Simulation summary

PBEsol on HSE06 geometries run on wurtzite AlN, Mg_Al–Ge_Al, charge -1, spin 1/2, about C1 symmetry, nucleus: Al with 4 N at 1.86 to 1.91 Å, 3.15 Å from the atom with the most spin (remark: this charge is never the stable one) finished: ²⁷Al nuclear quadrupole coupling constant (NQCC) = 2.28 MHz, Voronoi spin population of the atom = 0.009 electrons